Within CCSD(T)//ωB97X-D3(BJ), gaseous AlMe2Br (name: bromodimethylaluminium) is found to have a vertical ionization energy of 10.11 eV and an adiabatic ionization energy of 9.49 eV.
Within ωB97M-V//ωB97X-D3(BJ), gaseous SnMe (name: methyltin) (remark: not checked against measurements) is found to have a vertical ionization energy of 6.75 eV, an adiabatic ionization energy of 6.73 eV, a vertical electron affinity of 0.78 eV, an adiabatic electron affinity of 0.82 eV and an anion vertical detachment energy of 0.85 eV.
Within B2GP-PLYP-D3(BJ)//ωB97X-D3(BJ), gaseous Ru(dmbd)(CO)2 (name: dicarbonyl(2,3-dimethylbutadiene)ruthenium) (remark: not checked against measurements) is found to have a vertical ionization energy of 8.08 eV, an adiabatic ionization energy of 7.19 eV, a vertical electron affinity of 0.92 eV, an adiabatic electron affinity of 1.25 eV and an anion vertical detachment energy of 1.48 eV.
gaseous ZnHI (name: hydridoiodozinc) was studied in PBE0-D3(BJ)//ωB97X-D3(BJ) (remark: not checked against measurements), where its vertical ionization energy equals 9.71 eV, its adiabatic ionization energy equals 9.56 eV and its adiabatic electron affinity equals 0.55 eV.
gaseous dmae (name: 2-dimethylaminoethoxyl radical) was studied in ωB97M-V//ωB97X-D3(BJ) (remark: not checked against measurements), where its vertical ionization energy equals 8.23 eV, its adiabatic ionization energy (the cation is rearranged) equals 4.84 eV, its vertical electron affinity equals 1.51 eV and its anion vertical detachment energy equals 1.97 eV.
Within r2SCAN-D4//ωB97X-D3(BJ), gaseous Sn(O)Me2 (name: dimethyloxotin) (remark: not checked against measurements) is found to have a vertical ionization energy of 8.42 eV, an adiabatic electron affinity of 1.34 eV and an anion vertical detachment energy of 2.00 eV.
gaseous CuF(OH) (name: fluoro(hydroxo)copper) was studied in CCSD(T)//ωB97X-D3(BJ) (remark: not checked against measurements), where its vertical ionization energy equals 11.45 eV, its vertical electron affinity equals 3.06 eV, its adiabatic electron affinity equals 3.13 eV and its anion vertical detachment energy equals 3.41 eV.
gaseous AlH(SiH3) (name: hydrido(silyl)aluminium) was studied in PBE0-D3(BJ)//ωB97X-D3(BJ) (remark: not checked against measurements), where its vertical ionization energy equals 7.51 eV, its adiabatic ionization energy equals 6.71 eV, its vertical electron affinity equals 0.91 eV, its adiabatic electron affinity equals 1.42 eV and its anion vertical detachment energy equals 1.79 eV.
Within CCSD(T)//ωB97X-D3(BJ), gaseous RhMeCl (name: chloro(methyl)rhodium) (remark: not checked against measurements) is found to have a vertical ionization energy of 8.84 eV, an adiabatic ionization energy of 8.71 eV, a vertical electron affinity of 1.71 eV, an adiabatic electron affinity of 2.18 eV and an anion vertical detachment energy of 2.80 eV.
gaseous Pd(OAc) (name: (acetato)palladium) was studied in CCSD(T)//ωB97X-D3(BJ) (remark: not checked against measurements; lacks the spin-orbit correction), where its vertical ionization energy equals 9.03 eV and its vertical electron affinity equals 0.90 eV.
Within r2SCAN-D4//ωB97X-D3(BJ), gaseous TaCl4(NHMe) (name: tetrachloro(methylamido)tantalum) (remark: not checked against measurements) is found to have a vertical ionization energy of 9.65 eV, an adiabatic ionization energy of 8.65 eV, a vertical electron affinity of 1.71 eV, an adiabatic electron affinity of 1.95 eV and an anion vertical detachment energy of 2.22 eV.
Within CCSD(T)//ωB97X-D3(BJ), gaseous TiCpMe (name: (cyclopentadienyl)(methyl)titanium) (remark: not checked against measurements) is found to have a vertical ionization energy of 6.39 eV, an adiabatic ionization energy of 6.27 eV and a vertical electron affinity of 0.17 eV.
Within PBE0-D3(BJ)//ωB97X-D3(BJ), gaseous NbBr (name: niobium monobromide) (remark: not checked against measurements) is found to have a vertical ionization energy of 7.29 eV, an adiabatic ionization energy of 7.18 eV and a vertical electron affinity of 1.10 eV.
gaseous CF3COMe (name: 1,1,1-trifluoroacetone) was studied in ωB97M-V//ωB97X-D3(BJ), where its vertical ionization energy equals 10.84 eV, its adiabatic ionization energy equals 10.44 eV and its adiabatic electron affinity equals 0.17 eV.
gaseous Hf(OMe)3 (name: trimethoxohafnium) was studied in B2GP-PLYP-D3(BJ)//ωB97X-D3(BJ) (remark: not checked against measurements), where its vertical ionization energy equals 6.17 eV, its adiabatic ionization energy equals 5.90 eV, its vertical electron affinity equals 0.33 eV, its adiabatic electron affinity equals 0.37 eV and its anion vertical detachment energy equals 0.40 eV.
Within ωB97M-V//ωB97X-D3(BJ), gaseous SnCl3(NSi2H6) (name: trichloro(disilylamido)tin) (remark: not checked against measurements) is found to have a vertical ionization energy of 10.06 eV, a vertical electron affinity of 0.83 eV, an adiabatic electron affinity of 2.29 eV and an anion vertical detachment energy of 3.77 eV.
gaseous Ag(OH) (name: hydroxosilver) was studied in ωB97M-V//ωB97X-D3(BJ) (remark: not checked against measurements), where its vertical ionization energy equals 9.08 eV, its adiabatic ionization energy equals 8.80 eV, its vertical electron affinity equals 0.93 eV, its adiabatic electron affinity equals 1.02 eV and its anion vertical detachment energy equals 1.09 eV.
gaseous MoOCl (name: chlorooxomolybdenum) was studied in r2SCAN-D4//ωB97X-D3(BJ) (remark: not checked against measurements), where its vertical ionization energy equals 8.55 eV, its adiabatic ionization energy equals 8.37 eV and its vertical electron affinity equals 1.21 eV.
Within r2SCAN-D4//ωB97X-D3(BJ), gaseous Mo(CO)(CNMe) (name: carbonyl(methyl isocyanide)molybdenum) (remark: a ground state's spin is unsure) is found to have a vertical ionization energy of 6.62 eV.
gaseous SnCpCl3 (name: trichloro(cyclopentadienyl)tin) was studied in ωB97M-V//ωB97X-D3(BJ) (remark: not checked against measurements), where its vertical ionization energy equals 8.96 eV, its adiabatic ionization energy equals 8.51 eV, its vertical electron affinity equals 0.67 eV, its adiabatic electron affinity equals 2.02 eV and its anion vertical detachment energy equals 3.40 eV.
gaseous Si(NH2)(NMe2)3 (name: aminotris(dimethylamino)silane) was studied in PBE0-D3(BJ)//ωB97X-D3(BJ) (remark: not checked against measurements), where its vertical ionization energy equals 7.42 eV and its adiabatic ionization energy equals 6.93 eV.
Within CCSD(T)//ωB97X-D3(BJ), gaseous MoF3 (name: molybdenum trifluoride) (remark: not checked against measurements) is found to have a vertical ionization energy of 9.92 eV, an adiabatic ionization energy of 9.55 eV and a vertical electron affinity of 1.08 eV.
gaseous SiH2FBr (name: bromofluorosilane) was studied in B2GP-PLYP-D3(BJ)//ωB97X-D3(BJ), where its vertical ionization energy equals 11.21 eV and its adiabatic ionization energy equals 10.80 eV.
Within PBE0-D3(BJ)//ωB97X-D3(BJ), gaseous AlF(OH) (name: fluoro(hydroxo)aluminium) (remark: not checked against measurements) is found to have a vertical ionization energy of 8.96 eV, an adiabatic ionization energy of 8.06 eV, a vertical electron affinity of 1.33 eV, an adiabatic electron affinity of 1.58 eV and an anion vertical detachment energy of 1.87 eV.
gaseous W(CO)(NO) (name: carbonyl(nitrosyl)tungsten) was studied in r2SCAN-D4//ωB97X-D3(BJ) (remark: not checked against measurements), where its vertical ionization energy equals 7.55 eV, its vertical electron affinity equals 1.69 eV, its adiabatic electron affinity equals 1.77 eV and its anion vertical detachment energy equals 1.77 eV.
gaseous MnCp(NH2) (name: amido(cyclopentadienyl)manganese) was studied in r2SCAN-D4//ωB97X-D3(BJ) (remark: not checked against measurements), where its vertical ionization energy equals 6.89 eV, its adiabatic ionization energy equals 6.75 eV, its vertical electron affinity equals 0.06 eV, its adiabatic electron affinity equals 0.19 eV and its anion vertical detachment energy equals 0.40 eV.
gaseous Hf(NEt2)3 (name: tris(diethylamido)hafnium) was studied in B2GP-PLYP-D3(BJ)//ωB97X-D3(BJ) (remark: not checked against measurements), where its vertical ionization energy equals 5.08 eV and its adiabatic ionization energy (the cation is rearranged) equals 4.54 eV.
Within r2SCAN-D4//ωB97X-D3(BJ), gaseous BMe2Cl (name: chlorodimethylborane) (remark: this method's mean absolute error is over its lab check's limit) is found to have a vertical ionization energy of 10.32 eV.
Within CCSD(T)//ωB97X-D3(BJ), gaseous C6H6 (name: benzene) is found to have a vertical ionization energy of 9.46 eV and an adiabatic ionization energy of 9.23 eV.
Within B2GP-PLYP-D3(BJ)//ωB97X-D3(BJ), gaseous Al(OH) (name: hydroxoaluminium) (remark: not checked against measurements) is found to have a vertical ionization energy of 8.96 eV and an adiabatic ionization energy of 8.86 eV.
Within B2GP-PLYP-D3(BJ)//ωB97X-D3(BJ), gaseous Sc(NH2)3 (name: triamidoscandium) (remark: not checked against measurements) is found to have a vertical ionization energy of 8.86 eV and an adiabatic ionization energy of 8.38 eV.
gaseous GaCl(AsH3) (name: (arsine)chlorogallium) was studied in r2SCAN-D4//ωB97X-D3(BJ) (remark: not checked against measurements), where its vertical ionization energy equals 8.94 eV, its adiabatic ionization energy equals 8.22 eV, its vertical electron affinity equals 0.27 eV, its adiabatic electron affinity equals 0.40 eV and its anion vertical detachment energy equals 0.55 eV.